Computed values

adsorbed SiCl4 on a bare β-Si3N4 (10-10) surface, non-dissociative adsorption, θ = 0.76 nm⁻²; RPBE-D3//r2SCAN+rVV10 (remark: not checked against measurements; at best metastable, as a reacted form is lower in r2SCAN+rVV10); energy of adsorption, negative when adsorption is favorable -0.73 eV
gaseous MoOF, name: fluorooxomolybdenum; PBE0-D3(BJ)//ωB97X-D3(BJ) (remark: the doublet is spin-contaminated, so the true gap may differ much); change in electronic energy from quartet to doublet 0.55 eV
amorphous Al2O3 with 7.2 OH per nm², WCl5 adsorbed on a full inhibitor layer of bis(dimethylamino)dimethylsilane (bound by SiMe2(NMe2)2 + H* → SiC4H12N* + C2H7N; 1.8 per nm²), 1.11 nm² cell; rev-vdW-DF2//r2SCAN+rVV10 (remark: not checked against measurements; it binds more strongly between the inhibitors; one patch of a glass that a learned potential made; the slab has a lower form); molecular E_ads, negative for exothermic adsorption -0.80 eV
R3m phase of InGaZnO4 with lutetium impurities occupying 6.25% of the zinc lattice sites (7.7×10²⁰ per cm³), crystalline, Ga and Zn in distinct layers, ordered neutral dopants, lattice constants fixed at pristine r2SCAN values, SOC neglected; r2SCAN (remark: the same calculation in HSE06 missed its lab check); c-axis electron conductivity mass of the pristine host under equivalent rigid-band n-type doping 0.395 m_e; conductivity effective mass perpendicular to c (pristine host, rigid-band model, same electron density) 0.389 m_e
the 180° domain wall on (11-20) in wurtzite Al0.750Y0.250N, the armchair inversion boundary, one random arrangement of 240 sites; r2SCAN on r2SCAN+rVV10 geometries (remark: not checked against measurements); domain wall energy density 227 mJ/m²
amorphous phase of In-Ga-Zn-O with 2:1:3 cation stoichiometry, O atom (bonded to 1 In and 3 Zn; 2.40 Å from the defect) at interstitial H (charge -1; as H on metal; nearest metals Zn at 1.6 Å, Zn at 1.9 Å, Zn at 2.1 Å, Zn at 2.3 Å and Zn at 3.0 Å); HSE06 on r2SCAN geometries (remark: such values missed their lab check; a learned potential made the glass; usually not the lowest form at this charge); ¹⁷O quadrupolar coupling constant C_Q -2.80 MHz
IrF3* dissociation to IrF2* + F* on the IrAl(110) surface exposing both Al and Ir; harmonic transition-state theory on r2SCAN+rVV10//rev-vdW-DF2 (remark: the same calculation in rev-vdW-DF2 missed its lab check on barriers; further bonds break past the saddle); log10(kf/s⁻¹) at 200 °C 7.0; log10(kf/s⁻¹) at 300 °C 8.2; log10(kf/s⁻¹) at 400 °C 9.0; log10 of the reverse rate constant in s⁻¹ at 300 °C, per site at unit coverages 8.4
In-doped wurtzite Al0.67Sc0.33N with In on 12.5% of cation sites, relaxed lattice parameters and positions (zero stress), one Al26Sc16In6N48 SQS, no configurational averaging; LDA (remark: not checked against measurements); lattice constant a 3.289 Å; lattice constant c 5.034 Å
Ni2SrGe in P63/mmc, no. 194, r2SCAN-optimized geometry; r2SCAN + SOC; resistivity–mean free path product for transport along a, constant-λ approximation 7.58 ×10⁻¹⁶ Ω m²; product of bulk resistivity and electron mean free path for current along c, with constant mean free path 94.0 ×10⁻¹⁶ Ω m²; resistivity scaling figure of merit ρλ (constant-λ approximation, from orientation-averaged σ) 10.9 ×10⁻¹⁶ Ω m²
aluminium nitride (AlN), nickel dopant on an aluminum site (Ni_Al), minimum-energy configuration at every charge state; DD-r2SCAN (remark: not checked against measurements); acceptor ionization energy (0/-1) 2.57 eV; dε(0/-1)/dP, referenced to the VBM 17 meV/GPa; ∂(E_CBM − ε(0/-1))/∂P 27 meV/GPa
Langmuir–Hinshelwood step Si3H8* + Cl* → SiH3SiH2SiH2* + HCl* on the Ni-terminated (100) face of δ-Ni2Si (lattice parameters b < a < c); harmonic transition-state theory on RPBE//rev-vdW-DF2 (remark: an adsorbate has partly split; only an estimate, as no saddle converged); log10 of the forward reaction rate per site in s⁻¹ at unit coverages and 200 °C -0.3; log10 of the forward reaction rate per site in s⁻¹ at unit coverages and 300 °C 2.1; log10 of the forward reaction rate per site in s⁻¹ at unit coverages and 400 °C 3.8; log10 of the reverse rate constant in s⁻¹ at 300 °C, per site at unit coverages 3.8
grain boundary diffusion of Au along the Σ5 (310)[001] symmetric tilt grain boundary in fcc Cu; RPBE (remark: the same calculation in r2SCAN missed its lab check); ΔE for moving the solute from its most stable bulk Cu site to the segregation site (negative = downhill) -0.52 eV